Calculated properties

ZnO, ruthenium substitutional on zinc (RuZn)
functional: DFT (r2SCAN)
remark: the spin is unsure; this charge state isn't settled
μ_Ru in the PAW sphere at defect charge state q = +3: 0.69 μB